## Pt [Fm-3m], slip by 1/6[11-2] on the (111) plane, under 2% tensile biaxial strain in the plane
PBEsol on r2SCAN geometries results
remark: not checked against measurements
unstable stacking fault energy (relaxed only along the normal): 412 mJ/m²
fault energy after the whole slip (relaxed only along the normal): 383 mJ/m²

## amorphous 1:1:2 indium-gallium-zinc oxide, O atom (neighbours Zn at 1.95 Å (which has 5 O), Zn at 1.96 Å (4 O), Zn at 2.07 Å (4 O), In at 2.20 Å (4 O); 3.38 Å from the defect) at an O vacancy (charge 0; the missing O was bonded to 2 In and 2 Zn; nearest metals Zn at 1.7 Å, In at 1.7 Å, In at 2.3 Å, Zn at 3.0 Å and Ga at 3.5 Å), 1 eV broadening, energy scale calibrated to ZnO's measured peak
r2SCAN with half a core hole results
remark: such values missed their lab check; a learned potential made the glass; the structure isn't a minimum in HSE06
onset of the O K-edge absorption (where the cross-section reaches 0.25 Mb): 531.75 eV
centroid of the O K-edge absorption (over 528 to 548 eV): 538.73 eV
peak energy of the O K-edge absorption (1st of 2 peaks): 535.4 eV
peak energy of the O K-edge absorption (2nd of 2 peaks): 545.1 eV

## In-Ga-O in the amorphous phase (In:Ga at. ratio 1:2), Ga atom (bonded to 4 O; 3.05 Å from the defect) at interstitial H (charge -1; as a hydroxyl; nearest metals Ga at 2.3 Å, Ga at 2.6 Å, Ga at 2.7 Å, In at 2.8 Å and Ga at 3.1 Å)
LAK on r2SCAN geometries results
remark: such values missed their lab check; a learned potential made the glass; metals trap two of the electrons, and in HSE06 such forms are almost never as stable as charge +1; includes a lasting rearrangement of the glass
quadrupole coupling C_Q of ⁷¹Ga: -17.6 MHz

## AuCd-type MoIr
TASK results
remark: not checked against measurements
ballistic conductance per area (across the (001) plane): 0.906 ×10¹⁵ S/m²
ballistic conductance per area (across the (100) plane): 1.10 ×10¹⁵ S/m²
ballistic conductance per area (across the (010) plane): 1.15 ×10¹⁵ S/m²
ballistic conductance per area (across the (110) plane): 1.19 ×10¹⁵ S/m²
ballistic conductance per area (across the (101) plane): 1.06 ×10¹⁵ S/m²
ballistic conductance per area (across the (011) plane): 1.12 ×10¹⁵ S/m²

## amorphous In-Ga-Zn oxide (In:Ga:Zn = 5:1:6), In atom (bonded to 6 O at 2.10 to 2.55 Å), defect-free, quenched sample 1
HSE06 on r2SCAN geometries results
remark: such values missed their lab check, which had only other elements; a learned potential made the glass
quadrupole coupling C_Q of ¹¹⁵In: -249 MHz

## amorphous SiO<sub>2</sub> surface with 1.4 free OH/nm², etch step (*O)3SiF + HF(g) → (*O)2SiF2 + *OH (HF breaking the Si-O back bond), at the Si that starts bonded to F at 1.58, O at 1.63, O at 1.63 and O at 1.65 Å, whose 1.65 Å bond breaks, 1.45 nm² cell
r2SCAN+rVV10 results
remark: this method missed its lab check on barriers; one patch of a glass that a learned potential made; one site of one small amorphous model; other bonds change too; the surface is metastable, as it has a lower form
activation barrier (from the adsorbed state): 1.28 eV
transition-state energy (relative to the separated reactants): 0.65 eV
reverse barrier: 2.82 eV

## Pd2Si [P-62m], interstitial Si
r2SCAN results
remark: the crystal distorts easily, so it may depend on the cell; a host atom left its site as it relaxed; may depend on the cell's size
relaxation volume (180-site supercell): 16.9 Å³
distance from the defect atom to the nearest Pd atom: 2.35 Å
Bader charge of the Si defect atom: 0.85 e

## gas-phase protolysis Co(acac)2 + HCl → Co(acac)Cl + Hacac, Hacac: acetylacetone (enol), acac: acetylacetonate
r2SCAN-D4//ωB97X-D3(BJ) results
remark: the same calculation in ωB97M-V missed its lab check on transition metals' reaction enthalpies
reaction enthalpy at 298 K: 32.2 kJ/mol

## aqueous species Co(C<sub>2</sub>H<sub>4</sub>NO<sub>2</sub>)(H<sub>2</sub>O)<sub>4</sub>⁺, octahedral, quartet, ligand bound by 1 O on N and 1 carbonyl O, protonated at amide N; ligand, in any protonation state: acetohydroxamate
B3LYP-D4/C-PCM with no outer waters results
highest harmonic wavenumber: 3831 cm-1

## oxidation of the Ge–Si linkage in the SiGe model compound Ge(SiH<sub>3</sub>)F<sub>2</sub>–SiH<sub>3</sub> with AcOOH in H2O, 3 further explicit waters, etchant at 1 mol/L, multistep oxidation
ωB97M-V/SMD//B3LYP-D4 results
remark: this method missed its lab check; no saddle was found, so a constrained structure stands in for it
electronic energy of the second transition state relative to the separated reactants (Ge-Si breaks): -2.8 kJ/mol

## short-circuited SrRuO<sub>3</sub>/PbTiO<sub>3</sub>/SrRuO<sub>3</sub> (001) capacitor with a tetragonal P4mm film and SrO-terminated electrodes, 17 cation planes thick, ending in TiO2, cubic perovskite SrRuO3 strained to fit the film, abrupt single-domain model, with Sn in place of all the outermost cations at its top interface
PBEsol with a finer k-mesh on r2SCAN+rVV10 geometries results
remark: not checked against measurements
energy difference between the polarities (polarized up minus down): 0.38 J/m²

## unsupported 8-cation-layer (101) slab cleaved from ferroelectric o-HfO<sub>2</sub> (Pca21), polar axis c, 1×2 cell, with 1 × (OH⁻ added on the positive face and H⁺ added on the negative face) per 73 Å² cell
one-shot HSE06 on r2SCAN+rVV10 orbitals and geometries results
remark: not checked against measurements; sensitive to the arrangement of H; the k-mesh can miss a band edge
electron affinity (from the bulk band edge, polarization's positive face): 0.78 eV
electron affinity (from the bulk band edge, polarization's negative face): 1.71 eV

## clean (0001) face of Al<sub>2</sub>O<sub>3</sub> in the alpha phase, C atom (in C3H9Si; bonded to 3 H and Si; one of 3 alike) of the adsorbed product of the step SiMe3(NMe2) → SiMe3* + NMe2*, coverage 0.73 per nm²
r2SCAN+rVV10 results
remark: the product may have lower forms
bond length C-H: 1.09 Å
bond length C-Si: 1.86 Å
height above the adsorbate-free surface's top heavy atom: 2.5 Å

## In-Zn-O in the amorphous phase (In:Zn at. ratio 5:1), In atom (bonded to 5 O at 2.05 to 2.23 Å) (the higher in coupling of 2 such), defect-free, quenched sample 2
r2SCAN results
remark: such values missed their lab check, which had only other elements; a learned potential made the glass
quadrupole coupling C_Q of ¹¹⁵In: 206 MHz
field-gradient asymmetry η: 0.22

## dissociative electron attachment to gas-phase La(OH)<sub>2</sub> producing La(OH)⁻ and OH
r2SCAN-D4//ωB97X-D3(BJ) results
remark: not checked against measurements
thermochemical threshold energy at 0 K: 4.63 eV

## RhCl* → Rh* + Cl* on the Al,Rh-terminated (110) face of RhAl
RPBE//rev-vdW-DF2 results
remark: this method puts whole depositions too far uphill
reaction energy (each species adsorbed separately): -0.07 eV